Simulation summary

Formula	Symmetry	Functional	Result	lab value
Ca3Pd5Al2	P4/mbm	DFT-r2SCAN	average volume of calcium atoms by Bader partitioning 13.8 Å^3; average volume of palladium atoms by Bader partitioning 27.5 Å^3; average volume of aluminum atoms by Bader partitioning 7.6 Å^3	-
MnCo2Ni5	Fmm2, #42	DFT-r2SCAN	m(Mn) 3.52 μ_B; m(Co) 2.03 μ_B	-
TaV2Te6	C2/m, #12	r2SCAN+rVV10	46 component of the elastic stiffness tensor in Voigt notation 11.7 GPa	-
C13H15NO4	P-1, #2	r2SCAN+rVV10	average net Bader charge per C atom 0.31 e; average net Bader charge per H atom 0.06 e; average net Bader charge per O atom -1.07 e; average net Bader charge per N atom -0.66 e	-
Li4CdO3	R-3m, #166	r2SCAN shifted to the HSE06 gap	n⊥c (λ = 589 nm) 1.83; refractive index at 589 nm for light polarized along c 1.86	-
Zr3Au2Al4	C2/m, #12	DFT-r2SCAN	CIELAB lightness 76; a* 1; yellowness (b*) 5; chroma C* 5	-
Sc3HfTi2N6	C2/m, #12	DFT-r2SCAN	modulus of elasticity in shear 187 GPa; Young's modulus 448 GPa; Poisson ratio 0.20; theoretical density 6.36 g/cc; bulk modulus under hydrostatic loading 248 GPa; universal anisotropy factor AU 0.00	-
FeZn8	I4/mmm, #139	DFT-r2SCAN	net magnetic moment μ 0.00 Bohr magnetons per atom	-
CmB3O6	C2/c, #15	DFT-r2SCAN	volume per atom 10.1 A^3/atom	-
AgInSn2Se6	C2/c, #15	r2SCAN+rVV10	average net Bader charge per Ag atom 0.36 e; average net Bader charge per In atom 1.16 e; average net Bader charge per Sn atom 1.26 e; average net Bader charge per Se atom -0.67 e	-
aragonite-type neodymium borate	-	r2SCAN shifted to the HSE06 gap	long-wavelength refractive index 1.84; ion-clamped dielectric constant 3.39; n(589 nm) 1.86; optical anisotropy Δn in the long-wavelength limit 0.070; birefringence value (Δn) at λ = 589 nm 0.073; V-number 57	refractive index = 1.903 (at 589 nm, greatest principal value)
CaCu3Fe2Sb2O12	Pn-3	r2SCAN+U	K/μ 1.98; compressional wave velocity 7.46 km/s; transverse sound velocity 4.10 km/s; mean sound velocity vm 4.57 km/s; Debye temperature (ΘD) 619 K; lower limit of lattice thermal conductivity 1.8 W/mK	-